We ran DFT (r2SCAN) on a B atom occupying a Cu lattice site in Sr2CuO3 (Immm) (1 out of 5) (remark: doubtful: the average over energy may be far from the value at the Fermi level itself, and can even change the other way) and found that its density of states within about 0.4 eV of the Fermi level is 0.108 states/eV per atom.